Task: estimate the r²SCAN+U+rVV10 result for KMoCl6 (Cm).
Answer: field gradient Vzz (K) 0.35 ×10²¹ V/m², field gradient's asymmetry (K) 0.94, quadrupole coupling size (K) 0.504 MHz, highest NQR line (K) 0.286 MHz, field gradient Vzz (Mo) 10.9 ×10²¹ V/m² and field gradient's asymmetry (Mo) 0.04

Task: estimate the DFT-r2SCAN result for TaFeCoIn (F-43m).
Answer: volume 14.6 Å³/atom

Task: estimate the DFT-HSE06 result for pyrochlore Y2Zr2O7.
Answer: calculated band gap 4.41 eV

Task: estimate the DFT-r2SCAN result for BaLa3Ag4 (P4/mmm).
Answer: bulk modulus 46 GPa

Task: estimate the DFT-r2SCAN result for langbeinite-type Tl2Mg2Mo3O12.
Answer: volume 16.4 Å³/atom

Q: What does r²SCAN+rVV10 give for Cs3K2AgBi2 (R-3m)?
A: The electron mass (in the ab plane) is 0.20 m_e and the electron mass (along c) is 0.15 m_e.

Task: estimate the r²SCAN+rVV10 shifted to the HSE06 gap result for TlLaTeSe (R3m).
Answer: refractive index at long wavelengths 2.80, electronic permittivity 7.83, refractive index at 589 nm 3.14, birefringence at long wavelengths 0.006, birefringence at 589 nm 0.004 and onset of direct absorption at 1 per μm 2.70 eV

Task: estimate the DFT-HSE06 result for Cu2MgRh4S8 (R-3m).
Answer: calculated least direct gap 1.12 eV and calculated band gap with spin-orbit coupling 0.98 eV

Q: What does DFT-r2SCAN give for Hf3TaZn2 (P4/mmm) (remark: metallic, and in good metals electrons carry most of the heat)?
A: The bulk over shear modulus is 2.94, the longitudinal sound speed is 3.88 km/s, the transverse sound speed is 1.88 km/s, the mean sound speed is 2.11 km/s, the Debye temperature is 237 K and the minimum lattice thermal conductivity is 0.60 W/(m K).

Task: estimate the r²SCAN+rVV10 result for MnTe (Pnma).
Answer: electrons per atom (filled shells, Mn 3d) 5.4, band centre from the valence band top (filled shells, Mn 3d) -2.87 eV, electrons per atom (filled shells, Te 5s) 1.8, band centre from the valence band top (filled shells, Te 5s) -10.73 eV, electrons per atom (filled shells, Te 5p) 4.9 and band centre from the valence band top (filled shells, Te 5p) -2.22 eV

Q: What does DFT-r2SCAN give for PdPt12Cu3 (P4/mmm)?
A: The unscreened plasma energy of free electrons is 5.78 eV, the least unscreened plasma energy over polarisations is 5.56 eV, the plasmonic quality −ε1/ε2 at 633 nm is 0.92, the sunlight absorbed by an opaque piece is 22 %, the daylight through a 10 nm film is 19 % and the width of hyperbolic range is 0.00 eV.

Task: estimate the DFT-r2SCAN result for ScCuSi (P-62m).
Answer: unscreened plasma energy of free electrons 2.18 eV, least unscreened plasma energy over polarisations 1.79 eV, lowest plasmon 16.79 eV, sunlight absorbed by an opaque piece 49 %, daylight through a 10 nm film 24 % and width of hyperbolic range 0.00 eV